{"formula": "MoSi2", "sg": "I4/mmm", "case": "cleavage through a sheet of Ti on Mo sites in the (001) plane, C11b structure, 2.44 Ti per nm² or 1 per 4 primitive cells of the plane, neutral cell, cut between atomic planes 1.33 Å apart, with Si outermost on both sides", "xc": "r2SCAN", "rigid separation energy (at a rigid opening of 0.25 Å) [J/m²]": 0.385, "rigid separation energy (at a rigid opening of 0.45 Å) [J/m²]": 0.990, "rigid separation energy (at a rigid opening of 0.57 Å) [J/m²]": 1.392, "rigid separation energy (at a rigid opening of 0.65 Å) [J/m²]": 1.661, "rigid separation energy (at a rigid opening of 0.9 Å) [J/m²]": 2.465, "rigid separation energy (at a rigid opening of 1.4 Å) [J/m²]": 3.685}
{"formula": "Cu", "sg": "Fm-3m", "case": "(100) cleavage through a layer of interstitial F, 1 F per 4 primitive in-plane unit cells (planar density 3.92 × 10¹⁴ cm⁻²), electrically neutral cell, fracture plane between layers initially 1.79 Å apart", "xc": "r2SCAN", "rigid separation energy (at a rigid opening of 2.2 Å) [J/m²]": 1.820, "rigid separation energy (rigidly separated, far apart) [J/m²]": 1.992}